First-principles data

Crystal & Symmetry & System & Method & Theoretical energy band gap [eV] \\
\hline
CdTlAs3O6 & R3 & - & AM05 & 2.38 \\
BaSrMg4Ag6 & P6/mmm & +4.5% biaxial strain in the (10-10) plane, other dimensions held & HISS & 0.00 \\
LaScCu₂O₂Te₂ & P4mm, No. 99 & - & DD-RSH-CAM & 1.40 \\
Cs$_{2}$SrMg$_{2}$S$_{4}$ & C2/m, #12 & +0.8% biaxial strain in the (001) plane & optB86b-vdW & 2.61 \\